Simulation summary

According to r2SCAN, Fe2 Ge1 Zr1 in Fm$\bar{3}$m has a formation energy of -0.1 eV per atom.